With rev-vdW-DF2, we obtain for the reaction Mo((CH3)3CN)2(N(CH3)2)2* → Mo((CH3)3CN)2(N(CH3)2)* + N(CH3)2* on Mo(110) precovered with 4.6 NH per nm² (periodic surface cell of 1.75 square nanometres) a Mo-N bond length in the transition state (breaking bond) of 2.64 Å, a ν‡ (magnitude of the imaginary frequency, fixed slab) of 202 cm⁻¹, a net adsorbate charge at the transition state from Bader analysis of -1.75 e and a zero-point energy contribution to the forward activation barrier of -0.03 eV.